1. amorphous In-Zn oxide (In:Zn = 1:2), O atom (bonded to 1 In and 3 Zn; 3.40 Å from the defect) at an O vacancy (charge 0; the missing O was bonded to 2 In and 2 Zn; nearest metals In at 1.5 Å, Zn at 1.9 Å, Zn at 2.4 Å, In at 2.5 Å and Zn at 2.9 Å): LAK on r2SCAN geometries (remark: such values missed their lab check; a learned potential made the glass; includes a lasting rearrangement of the glass; the sign means little, as η is near 1) ¹⁷O quadrupolar coupling constant C_Q -2.51 MHz
2. clean (110) surface of NiAl, C atom (bonded to 2 C and O) of intact adsorbed phenol, surface coverage 1.08 nm⁻²: PBEsol ΔSCF on r2SCAN+rVV10 geometries (remark: not checked against measurements) core-level C 1s binding-energy shift (relative to C bonded to O and 2 C in gaseous phenol, after adding the adsorbate-free surface's work function) -0.96 eV
3. monoclinic HfO2 (P21/c), W on Hf's site next to a vacancy of O, charge 0, spin 1, on the O site with 4 Hf at a mean 2.20 Å, about C1 symmetry, nucleus: Hf with 7 O at 2.04 to 2.27 Å, 3.33 Å from the atom with the most spin: PBEsol on HSE06 geometries site spin magnetisation (Voronoi-cell integration) 0.006 electrons
4. the aqueous cleavage of the Si-O bond of SiF3-OGa(OH)2(H2O) (a cluster model of a silicate of Ga) by HF with H3O⁺, 3 further explicit waters, etchant at 1 mol/L, its parts already together, associative path: r2SCAN-D4/SMD//B3LYP-D4 (remark: this method missed its lab check; the change with temperature is unreliable; the metal has fewer neighbors than in many solids, so may react far more easily than its film; the metal may hold too few waters; forms with a further bridge, which can be much lower, were left out) log10 of the Eyring rate constant per bond (s⁻¹) at 80 °C and 1 M preassociated etchant 6.6